First-principles data

| formula | space group | theory | remark | result |
|---|---|---|---|---|
| Mg4GeSiO8 | P3m1 | MACE-MPA-0 (machine-learned potential) | - | c44 65.26 GPa; polycrystalline Poisson's ratio ν (Hill average) 0.273 |
| ZrNb2CN2 | I4/mmm | MACE-MPA-0 (machine-learned potential) | - | c44 7.73 GPa |
| barium ferroniobate | P4/mmm | MACE-MPA-0 (machine-learned potential) | not the ground state | c44 82.03 GPa; polycrystalline Poisson's ratio ν (Hill average) 0.264 |
| LaNbGe3 | P63/mmc | SevenNet-0 (machine-learned potential) | - | c44 15.73 GPa; highest Gamma-point phonon wavenumber of the calculated cell 315.8 1/cm; polycrystalline Poisson's ratio ν (Hill average) 0.365; longitudinal acoustic velocity (polycrystalline average) 4.325 km/s; transverse wave speed cT in a polycrystalline solid 1.991 km/s; ΘD (elastic) 242.0 K |
| SrMgSe2 | P4/mmm | PET-OMAD-S (machine-learned potential) | - | c44 22.70 GPa; polycrystalline Poisson's ratio ν (Hill average) 0.256; longitudinal acoustic velocity (polycrystalline average) 4.652 km/s; transverse wave speed cT in a polycrystalline solid 2.666 km/s; ΘD (elastic) 298.8 K |
| HfZr2N3 | P-3m1 | PET-MAD-S 1.6 (machine-learned potential) | - | c44 169.6 GPa; polycrystalline Poisson's ratio ν (Hill average) 0.241 |
| TiMoN | P3m1 | PET-OMat-S (machine-learned potential) | - | c44 70.52 GPa; polycrystalline Poisson's ratio ν (Hill average) 0.300; longitudinal acoustic velocity (polycrystalline average) 7.129 km/s; transverse wave speed cT in a polycrystalline solid 3.808 km/s; ΘD (elastic) 548.6 K |
| FeNiTe2 | P-3m1 | PET-OMat-S (machine-learned potential) | - | c44 39.28 GPa; polycrystalline Poisson's ratio ν (Hill average) 0.333; longitudinal acoustic velocity (polycrystalline average) 4.521 km/s; transverse wave speed cT in a polycrystalline solid 2.261 km/s; ΘD (elastic) 289.3 K |
| TaSiC2 | P3m1 | SevenNet-0 (machine-learned potential) | - | c44 57.95 GPa; polycrystalline Poisson's ratio ν (Hill average) 0.346 |
| ordered Mg0.5Zn0.5Se | R3m | PET-OMAD-S+D3(BJ) (machine-learned potential) | - | c44 14.58 GPa |
| RuNiGe2 | P4/mmm | PET-OMat-S (machine-learned potential) | - | c44 25.81 GPa; polycrystalline Poisson's ratio ν (Hill average) 0.406; longitudinal acoustic velocity (polycrystalline average) 4.710 km/s; transverse wave speed cT in a polycrystalline solid 1.875 km/s; ΘD (elastic) 265.3 K |
| Y2Sc2Si3 | P-6m2 | PBEsol | - | c44 24.95 GPa |